{"compound": "La2CuGa10", "space_group": "I4/mmm, no. 139", "method": "DFT (r2SCAN)", "reflectance at 450 nm [%]": 64, "reflectance at 550 nm [%]": 63, "reflectance at 633 nm [%]": 64, "reflectance at 650 nm [%]": 65}
{"compound": "Ti4Rh5Al", "space_group": "P4/mmm, no. 123", "method": "DFT (r2SCAN)", "reflectance at 450 nm [%]": 48, "reflectance at 550 nm [%]": 48, "reflectance at 633 nm [%]": 51, "reflectance at 650 nm [%]": 52}
{"compound": "PtCu2Zn", "space_group": "P4/mmm", "method": "DFT (r2SCAN)", "reflectance at 450 nm [%]": 56, "reflectance at 550 nm [%]": 63, "reflectance at 633 nm [%]": 69, "reflectance at 650 nm [%]": 70}
{"compound": "ScZrC", "space_group": "C2/m, no. 12", "method": "DFT (r2SCAN)", "reflectance at 450 nm [%]": 30, "reflectance at 550 nm [%]": 35, "reflectance at 633 nm [%]": 40, "reflectance at 650 nm [%]": 42}